{"formula": "stishovite (silica)", "xc": "rigid-ion Morse (force field)", "remark": "doubtful", "energy difference ΔE with respect to the Ima2 phase [meV/atom]": 129.5}